Calculated properties

| crystal | symmetry | case | theory | remark | result |
|---|---|---|---|---|---|
| uncovered (110) surface of TiO2 in the rutile structure | - | top Ti atom (originally bonded to 5 O) carrying 2 Me2amd (the surface has 2 H on its O atoms; Me2amd = N,N'-dimethylacetamidinate), 1.15 nm² cell | r2SCAN+rVV10 | a state may be metastable; crowded by its periodic images; sensitive to the slab's thickness | Bader charge on Ti 2.30 e; total Bader charge of the ligands -0.91 e; Ti atom outward displacement 0.94 Å; shortest surface bond of the Ti atom 1.93 Å; number of bonds still linking the Ti atom to the surface 4 |
| zinc-blende AlP | F-43m | interstitial Au, with the pure elements as reservoirs | r2SCAN with HSE06 band edges | a lower state may be missing; not checked against measurements | formation energy ΔE_f with the Fermi level at the center of the bandgap 2.33 eV; preferred defect charge q with the electron chemical potential at mid-gap 1 e |
| adlayer of dmap on Al/Cu-terminated θ-CuAl2(101) | - | 1.88 nm² cell, dmap: 1-dimethylamino-2-propoxide | rev-vdW-DF2 | the surface itself rearranges; a forced packing, past saturation | WF at 4.8 per nm² 3.00 eV; layer-averaged Bader charge of the adsorbates at a surface density of 4.8 nm⁻² -0.89 e |
| ScAl intermetallic | Pm-3m, #221 | free-standing (111) slab, 0.49 nm thick,, 5 atomic layers, both faces Al-terminated | RPBE on rescaled r2SCAN geometries | not checked against measurements; partly reconstructed from the ideal cut | energy per atom relative to the bulk crystal at 0 K (excess atoms referenced to Al metal) 0.708 eV/atom; excess energy per unit nominal surface area at 0 K with metallic aluminum as the reference for surplus atoms 1.41 J/m^2 |